Computed values

1. Rb3TaO4 [Pnma]: r²SCAN calculated density 4.68 g/cm³, formation energy with respect to competing phases -95 meV/atom, energy of cohesion 5.11 eV per atom
2. NbPtLi2O2 [P-6m2]: r²SCAN calculated density 8.35 g/cm³, formation energy with respect to competing phases 104 meV/atom, energy of cohesion 5.40 eV per atom, D(EF) 0.11 per eV per atom